Simulation summary

At the LAK level, NaLi2Zr3Rh3Sn3 [Imm2] (remark: doubtful: it includes the strain energy of another functional's geometry) shows a mixing enthalpy with respect to F-43m LiZrRhSn and F-43m NaZrRhSn of 4.718 meV/atom.